DFT results

* interstitial H near the interface of amorphous Al2O3 on SnO(001), distance 0.0 Å into SnO from interface 1, bonding: 1 O at q = +1, 1 Sn at q = -1: HSE06+D3(BJ) (remark: one site in one model; one charge is only metastable; includes a wider rearrangement of the stack; this method missed its lab check) trap energy ET − EV for the +1/-1 transition, with respect to the SnO valence band 0.47 eV, CTL (+1/-1) depth below the SnO CBM -0.23 eV, thermodynamic transition level ε(+1/-1) relative to the valence band maximum of amorphous Al2O3 3.46 eV, EC − Et (+1/-1, a-Al2O3) 1.98 eV